Computed values

[r2SCAN+rVV10//rev-vdW-DF2] the reaction SiBrCl* → SiCl* + Br* on Si-terminated NbSi2(10-12) (remark: not checked against measurements): ΔE_rxn (species adsorbed separately) = -1.07 eV
[HSE06-D3(BJ)//r2SCAN+rVV10] amorphous Si3N4 with 4.3 NH2 and 4.3 NH per nm², HfCl4 adsorbed on a full inhibitor layer of 1,2-ethanedithiol (bound by ethanedithiol + NH2* → C2H5S2* + NH3; 3.4 per nm²), 1.16 nm² cell (remark: not checked against measurements; one patch of a glass that a learned potential made; the reference layer relaxed to a lower form; the slab has a lower form): adsorption energy of the intact molecule, negative when bound = -1.33 eV
[DFT-r2SCAN] amorphous indium gallium oxide with an atomic In:Ga ratio of 1:5, Ga atom (neighbours O at 1.88, 1.88, 1.96 and 2.00 Å; nearest metal In at 3.00 Å; 2.04 Å from the defect) at an O vacancy (charge +1; the missing O was bonded to 1 In and 2 Ga; nearest metals In at 2.0 Å, Ga at 2.0 Å, Ga at 3.1 Å, Ga at 3.1 Å and Ga at 3.5 Å) (remark: not checked against measurements; a learned potential made the glass; this method's Ga and In couplings were 30 to 70% too small in two measured radicals; the isotropic part lacks core polarization; this form is never the stable one in HSE06): isotropic ⁶⁹Ga hyperfine interaction A_iso = 1022 MHz, ⁶⁹Ga hyperfine tensor principal component with the smallest absolute value = 983 MHz, ⁶⁹Ga hyperfine coupling Ayy (intermediate-magnitude principal value) = 984 MHz, largest-magnitude principal value of the ⁶⁹Ga hyperfine tensor = 1100 MHz
[PBEsol + Boltzmann transport with a constant mean free path] Ni-Ga compound Ni2Ga in P6_3/mmc, DFT-r2SCAN optimised crystal structure (remark: the same calculation in r2SCAN missed its lab check; the lattice has imaginary phonons at 295 K in one or more functionals; so anisotropic that a polycrystal's value can lie far from the mean): apparent carrier density 1/(e·abs(⟨RH⟩)) at 295 K = 19.2 ×10²² cm⁻³, μH/λ at 295 K (mean free path λ in nm) = 0.276 cm² V⁻¹ s⁻¹
[ωB97M-V//ωB97X-D3(BJ)] gas-phase abstraction Ir(EtCp)(cod) + OH → Ir(cyclo[C(CHCH3)CHCHCHCH])(cod) + H2O, cod: 1,5-cyclooctadiene (remark: this method missed its lab check on activation energies): ΔH‡ (298 K, doublet path, vs. separated reactants) = -17.4 kJ/mol
[rev-vdW-DF2] Ta(CH3)2* → Ta(CH3)* + CH3* on TaN(10-11) (ε phase, N-term.): transition-state Ta–C bond length for the bond being broken = 2.88 Å, modulus of the imaginary harmonic frequency of the transition structure on a rigid slab = 21 cm^-1, net Bader charge on the adsorbate in the activated complex = 0.32 e, ΔE_ZPE‡ for the forward reaction = -0.07 eV
[DFT-r2SCAN] amorphous gallium zinc oxide with an atomic Ga:Zn ratio of 1:5, O atom (bonded to 4 Zn; 2.98 Å from the defect) at an O vacancy holding one H (charge +1; as H on metal; the missing O was bonded to 4 Zn; nearest metals Zn at 1.8 Å, Zn at 1.9 Å, Zn at 1.9 Å, Zn at 2.7 Å and Ga at 3.8 Å) (remark: not checked against measurements; a learned potential made the glass; without the cell's charged background, about 0.2 eV higher per unit of positive charge; with the core hole its sign may differ): initial-state chemical shift of the O 1s binding energy from its mean in the defect-free film = 0.09 eV, initial-state O 1s core-level binding energy shift relative to the same atom in the defect-free structure = 0.13 eV
[r2SCAN+rVV10] Al,Y-codoped t-ZrO2 (P42/nmc) with 6.25% Al and 6.25% Y on the cation sublattice and 3.12% of O sites vacant for charge compensation, fully relaxed, single Zr28Al2Y2O62 SQS: ECN of O = 3.2, d_mean(O), bond length = 2.128 Å